When wurtzite Al0.75Sc0.25N co-doped with Zn (8.33% of cation sites) and Hf (8.33% of cation sites) (fully relaxed, single Al28Sc12Hf4Zn4N48 SQS) is calculated with LDA, the ε11^S (static, ⊥ c) is 10.17 and the static dielectric constant parallel to c at constant strain, ε∥^S is 14.85.